Computed values

r2SCAN+rVV10 fit to orders, Monte Carlo run on CrNCl (Pmmn) finished: ordering temperature by the fit to orders = 944 K
r2SCAN+rVV10 fit to orders, Monte Carlo run on VSCl (P21/m) finished: ordering temperature by the fit to orders = 319 K
r2SCAN+rVV10 fit to orders, Monte Carlo run on vanadium(III) oxybromide (VOBr) (Pmmn) finished: ordering temperature by the fit to orders = 26 K